Calculated properties

PBEsol gives B11 ZrAg (P4/nmm) a ΔEf of -0.15 eV per atom.